First-principles data

* NaBiTe2 (R3m): GGA-PBEsol theoretical electronic band gap 0.81 eV
* AgCuGa2La (I-4m2): GGA-PBEsol electronic density of states near the Fermi level (within about 0.2 eV) 0.566 states/eV per atom, arithmetic mean of the Voigt and Reuss shear moduli 31.73 GPa, aggregate Young's modulus Y (VRH) 85.32 GPa, elastic tensor component C11 147.2 GPa, elastic tensor component C12 46.06 GPa, elastic tensor component C13 79.26 GPa
* CaN2Ti (I-42d), at the lattice parameters of CaSnN2: GGA-PBEsol lowest q = 0 optical phonon frequency ν_opt (minus sign if imaginary) 63.31 cm⁻¹, mean electronic dielectric constant ε_∞ 7.151, orientationally averaged refractive index in the long-wavelength limit 2.674
* CuNbRu2 (P4/mmm): MACE-MPA-0 (machine-learned potential) (remark: doubtful: it relaxed to a cell whose proportions differ from the given one's by over 8%) formation energy from the elements -0.09 eV/atom
* CdZn3S3Se (R3m), +1.5% shear strain between [0001] and [11-20]: vdW-DF-cx energy relative to the unstrained structure 0.293 meV atom⁻¹, shear component of the stress tensor 0.273 GPa
* BeCd3S3Te (R3m): GGA-PBEsol theoretical smallest valence-to-conduction band gap at the same k-point 1.125 eV
* Pd3V2 (I4/mmm): LDA theoretical electronic band gap 0.00 eV
* BrCs2IORb2 (I4mm): r²SCAN mass density 3.775 g/cm³, ⟨d_NN⟩ 3.048 angstrom, cell parameter a 5.600 angstrom, c-axis lattice parameter 18.50 angstrom, average bond length from Br to its 9 closest atoms 3.840 angstrom, average bond length from I to its 9 closest atoms 3.903 angstrom
* AlN4NbW2 (P3m1): LDA electronic density of states near the Fermi level (within about 0.2 eV) 0.448 states/eV per atom
* Lu3OZr (Pm-3m): HSE electronic density of states near the Fermi level (within about 0.2 eV) 1.026 states/eV per atom
* MgOsO4 (P2/c): r²SCAN average bond length from Os to its 6 closest atoms 1.914 angstrom
* N4SiSnZn2 (I-4): GGA-PBEsol hole eff. mass (directional harmonic avg.) 1.157 m_e, arithmetic mean of the Voigt and Reuss shear moduli 87.38 GPa, aggregate Young's modulus Y (VRH) 224.9 GPa, elastic tensor component C11 244.6 GPa, elastic tensor component C12 134.9 GPa